Simulation summary

Ge(001)-(2×1):H, reaction SiH3(g) + H* → SiH4(g) (abstraction by a radical) at a surface Sn atom next to Ge, surface supercell of 2.56 nm²
functional: HSE06-D3(BJ)//r2SCAN+rVV10 with a CCSD(T) cluster correction
remark: r2SCAN+rVV10 missed its lab check on barriers; no saddle was found
overall barrier (largest rise from any state to a later one, desorption included): 0.28 eV

S diffusion into the stepped Rh(211) surface, θ_S = 1.4 atoms/nm², lowest surface minimum → lowest subsurface minimum ≤ 2.15 Å deep
functional: RPBE on rescaled rev-vdW-DF2 geometries
remark: not checked against measurements; the saddle leads to a state with a displaced host atom
overall barrier (without zero-point energy): 2.65 eV

(0001) LaF₃ surface, ligand transfer F* + Al(CH3)3 → CH3* + AlF(CH3)2, which hands CH3 to a top La atom (originally bonded to 9 F; already with 2 CH3 in place of as many F), cell area 1.33 nm²
functional: RPBE//r2SCAN+rVV10
remark: r2SCAN+rVV10 missed its lab check on barriers; a higher saddle may lie on the way; the barrier may be largely the molecule's release from another site; the ligand ends on another atom
overall barrier (largest rise from any state to a later one, desorption included): 1.69 eV

α-cristobalite SiO2(101) with 4.9 single silanols per nm², etch step (*CH2)(*O)2SiF + HF(g) + NH3(g) → (*CH2)(*O)SiF2 + *OH + NH3(g) (HF breaking the Si-O back bond, with NH3 as the proton's relay; CH2 in place of one of the site's O neighbours), 1.63 nm² cell
functional: HSE06-D3(BJ)//r2SCAN+rVV10 with a CCSD(T) cluster correction
remark: r2SCAN+rVV10 missed its lab check on barriers; a better way to the gas may need less; a higher saddle may lie on the way; a proton is already shared or passed in the adsorbed state
overall barrier (largest rise from any state to a later one, desorption included): 1.92 eV

inward diffusion of O at the Si/Ti-terminated Ti5Si3(0001) surface, the most weakly bound atom of an adsorbed layer of 4.2 O atoms/nm² (2 per cell), with the others left on the surface, from its most stable site on the surface to that up to 2.15 Å deep
functional: r2SCAN+rVV10 on rescaled rev-vdW-DF2 geometries
remark: not checked against measurements; the slab may have a lower magnetic state; the saddle leads to a state with another adatom moved
overall barrier (without zero-point energy): 1.30 eV

otherwise hydrogen-terminated Ge(001) 2x1 surface, reaction GeCl3* + H* → GeCl2* + HCl(g) (elimination from an adsorbed fragment; the group's Cl leaves with the other site's H) at neighbouring atoms of two dimers in one row (Ge-GeCl3 and Ge-H), surface supercell of 2.56 nm²
functional: RPBE//r2SCAN+rVV10
remark: not checked against measurements; the path ends above the lowest product, and the step's own rise may be far lower; the path's product lies well above the lowest
overall barrier (largest rise from any state to a later one, desorption included): 1.84 eV

H out-diffusion at the stepped Ru(101̄5) surface, surface coverage of 9.9 H atoms per nm², 10 per supercell, most weakly adsorbed atom going from its most favorable site no deeper than 2.15 Å to its most favorable surface site, the rest left on the surface
functional: rev-vdW-DF2
remark: not checked against measurements
overall barrier (without zero-point energy): 0.33 eV
zero-point correction to the barrier: 0.05 eV
rate prefactor (300 °C): 8.6e+12 s⁻¹

hydroxylated m-ZrO₂(001) with 7.5 bridging OH per nm², reaction O-Zr(C5H5)(NMe2)2* + H2O → O-Zr(C5H5)(NMe2)(OH)* + HNMe2 (co-reactant's ligand exchange; following O-H* + ZrCp(NMe2)3 → O-Zr(C5H5)(NMe2)2* + HNMe2; the grafted Zr is bonded to two O and one OH of the surface), simulation cell of area 1.07 nm²
functional: HSE06-D3(BJ)//r2SCAN+rVV10
remark: r2SCAN+rVV10 missed its lab check on barriers; a higher saddle may lie on the way; the barrier may be largely the molecule's release from another site; the path ends above the lowest product, and the step's own rise may be far lower
overall barrier (largest rise from any state to a later one, desorption included): 0.84 eV

OH-terminated amorphous Ta₂O₅ (4.7 OH nm⁻²), etch step *Ta + *OH + HI(g) → *Ta-I + H2O(g) (HI turning OH into H2O), initial-state d(Ta–O) = 1.86, 1.90, 1.93, 1.97, 2.16, 2.17 Å, 1.27 nm² surface cell
functional: rev-vdW-DF2//r2SCAN+rVV10
remark: not checked against measurements; a better way to the gas may need less; a higher saddle may lie on the way; one patch of a glass that a learned potential made; the saddle covers only a later part of the step; the surface is metastable, as it has a lower form
overall barrier (largest rise from any state to a later one, desorption included): 0.51 eV

phosphorus outdiffusion at the palladium (111) surface, from the preferred subsurface site in the top 2.15 Å to the preferred adsorption site, at 1.7 P atoms per nm²
functional: BEEF-vdW on rescaled rev-vdW-DF2 geometries
remark: not checked against measurements
overall barrier (without zero-point energy): 1.32 eV

outward diffusion of N at the Si/Ti-terminated TiSi(210) surface, axes b < c < a, the most weakly bound atom of an adsorbed layer of 5.1 N atoms/nm² (5 per cell), with the others left on the surface, from its most stable site 2.15 to 4.3 Å deep to that up to 2.15 Å deep
functional: r2SCAN+rVV10 on rescaled rev-vdW-DF2 geometries
remark: not checked against measurements
overall barrier (without zero-point energy): 1.08 eV

O out-diffusion at the stepped Ir(211) surface, surface coverage of 5.5 O atoms per nm², 4 per supercell, most weakly adsorbed atom going from its most favorable site no deeper than 2.15 Å to its most favorable surface site, the rest left on the surface
functional: rev-vdW-DF2
remark: not checked against measurements; the highest saddle may be that of a move along the surface; the saddle leads to a state with a displaced host atom
overall barrier (without zero-point energy): 0.06 eV

amorphous HfO₂ surface with an OH density of 6.7 nm⁻², reaction O-H* + Ta(NtBu)(NEt2)3 → O-Ta(NtBu)(NEt2)2* + HNEt2 (first ligand exchange), surface supercell of 1.19 nm²
functional: RPBE//r2SCAN+rVV10
remark: r2SCAN+rVV10 missed its lab check on barriers; a barrierless path may exist; one patch of a glass that a learned potential made; other bonds change too
overall barrier (largest rise from any state to a later one, desorption included): 1.34 eV

outward diffusion of S at the Si-terminated C49-TiSi₂(021) surface, axes a < c < b, 1.2 S atoms/nm², from its most stable site 2.37 to 4.73 Å deep to that up to 2.37 Å deep
functional: r2SCAN+rVV10 on rescaled rev-vdW-DF2 geometries
remark: not checked against measurements; the real surface would probably be partly covered by its own adatoms; metastable, as a structure with a displaced host atom lies over 1 eV lower
overall barrier (without zero-point energy): 1.10 eV

Ta(110) at a terrace loading of 7.3 F/nm², etch step *TaF3 + *F → TaF4(g) (the Ta is an adatom, and takes F from the terrace), cell area 1.23 nm²
functional: rev-vdW-DF2//r2SCAN+rVV10
remark: not checked against measurements; the open-shell product is less sure
overall barrier (largest rise from any state to a later one, desorption included): 2.43 eV

Cl diffusion into the Al/Rh-terminated RhAl(110) surface, chlorine at 1.3 atoms/nm², surface-to-subsurface, from the lowest-energy surface site to the lowest-energy site 2.15–4.3 Å deep
functional: rev-vdW-DF2
remark: not checked against measurements; the saddle leads to a state with a displaced host atom
overall barrier (without zero-point energy): 8.09 eV
zero-point correction to the barrier: 0.01 eV

α-Al₂O₃(0001) slab with a fluorinated surface holding 10.2 F per nm², ligand transfer F* + SnCl4 → Cl* + SnFCl3, which hands Cl to a top Al atom (originally bonded to 2 O and 2 F), cell area 1.37 nm²
functional: RPBE//r2SCAN+rVV10
remark: r2SCAN+rVV10 missed its lab check on barriers; a higher saddle may lie on the way; no saddle was found; the barrier from the intact adsorbed state is unknown; the starting site has a lower form
overall barrier (largest rise from any state to a later one, desorption included): 0.80 eV

outward diffusion of hydrogen at the ferromagnetic Co(0001) surface, surface coverage of 14.7 H atoms per nm², 7 per supercell, most weakly adsorbed atom going from its most favorable site no deeper than 2.15 Å to its most favorable surface site, the rest left on the surface
functional: rev-vdW-DF2
remark: not checked against measurements; the saddle leads to a state with another adatom moved
overall barrier (without zero-point energy): 0.21 eV
zero-point correction to the barrier: 0.03 eV
rate prefactor (300 °C): 9.2e+12 s⁻¹

α-AlF3(11-20), ligand transfer F* + B(CH3)3 → CH3* + BF(CH3)2, which hands CH3 to a top Al atom (originally bonded to 5 F), 1.39 nm² cell
functional: r2SCAN+rVV10
remark: this method missed its lab check on barriers; a more strongly bound state lies off this path
overall barrier (largest rise from any state to a later one, desorption included): 0.98 eV

outward P diffusion at PtSi(011) (Si-terminated), axis convention b < a < c, θ(P) = 1.3 nm⁻², hop from the preferred site 0–2.37 Å deep to the preferred adsorption site
functional: r2SCAN+rVV10 on rescaled rev-vdW-DF2 geometries
remark: not checked against measurements; metastable, as a structure with a displaced host atom lies over 1 eV lower; the saddle leads to a state with a displaced host atom
overall barrier (without zero-point energy): 0.37 eV

(100) HfF₄ surface, ligand transfer F* + Sn(CH3)4 → CH3* + SnF(CH3)3, which hands CH3 to a top Hf atom (originally bonded to 6 F), cell area 1.52 nm²
functional: HSE06-D3(BJ)//r2SCAN+rVV10
remark: r2SCAN+rVV10 missed its lab check on barriers; a more strongly bound state lies off this path
overall barrier (largest rise from any state to a later one, desorption included): 1.74 eV

O penetration into Ti(0001), θ_O = 1.9 atoms/nm², lowest surface minimum → lowest subsurface minimum ≤ 2.15 Å deep
functional: BEEF-vdW on rescaled rev-vdW-DF2 geometries
remark: the same calculation in rev-vdW-DF2 missed its lab check; magnetic, but relaxed without spin
overall barrier (without zero-point energy): 1.76 eV

outward diffusion of N at the Si-terminated hexagonal MoSi₂(101̄1) surface, N coverage 5.6 nm⁻² (4 per cell), least strongly bound atom, lowest-energy site at depth 2.15–4.3 Å → lowest-energy subsurface site at depth ≤ 2.15 Å, others stay on the surface
functional: r2SCAN+rVV10 on rescaled rev-vdW-DF2 geometries
remark: not checked against measurements; the layer reconstructs the surface, and other reconstructions may be lower; a lower route may have been missed
overall barrier (without zero-point energy): 0.77 eV

outward diffusion of O at the Ni/Si-terminated NiSi(010) surface, axes b < a < c, 1.7 O atoms/nm², from its most stable site up to 2.15 Å deep to that on the surface
functional: r2SCAN+rVV10 on rescaled rev-vdW-DF2 geometries
remark: not checked against measurements; a whole plane shifted sideways, so it may depend on the slab's size; a lower route may have been missed
overall barrier (without zero-point energy): 0.57 eV